- Y4PtAuSe2 (P2/m): r2SCAN+rVV10 NN Y–Pt separation 2.84 Å, NN Y–Au separation 2.88 Å, NN Y–Se separation 2.92 Å
- Ac1 H1 Ni1 Sb1 (P3m1, #156): r²SCAN NN Ni–H separation 1.56 Å, NN Ac–H separation 2.60 Å, NN Ni–Sb separation 2.60 Å
- C15H14O2 (P-1, #2): r2SCAN+rVV10 NN H–O separation 1.00 Å, NN C–H separation 1.08 Å, NN C–O separation 1.25 Å, first-neighbor distance r(C–C) 1.38 Å
- C8H7N3 (P21/c, #14): r2SCAN+rVV10 NN H–N separation 1.04 Å, NN C–H separation 1.08 Å, NN C–N separation 1.34 Å, first-neighbor distance r(N–N) 1.34 Å, first-neighbor distance r(C–C) 1.38 Å
- intermetallic Mg2NbIr3 (Cmmm, #65): r²SCAN NN Nb–Ir separation 2.64 Å, NN Mg–Ir separation 2.70 Å
- BaSrPd2As2 (barium strontium palladium arsenide) (P-3m1, #164): r2SCAN+rVV10 NN Pd–As separation 2.49 Å, NN Sr–Pd separation 3.31 Å, NN Ba–As separation 3.44 Å
- intermetallic PtCuAu (I4mm, #107): r²SCAN NN Pt–Cu separation 2.61 Å, NN Cu–Au separation 2.68 Å
- intermetallic Hf5IrZn4 (P4/mmm, #123): r²SCAN NN Hf–Ir separation 2.82 Å, NN Hf–Zn separation 2.83 Å